{"formula": "W at the CSL interface of Cu(111) with two graphene layers", "case": "solute on the most compressed Cu site, 0.66 nm² per solute atom, 12:13 surface-cell match, 16.1° rotation, graphene strain -1.5% and -1.5%", "xc": "r2SCAN+rVV10", "remark": "not checked against measurements; an idealized interface, with no sites tried inside the graphene", "E_seg relative to a substitutional site in bulk Cu (negative if bound) [eV]": 0.03}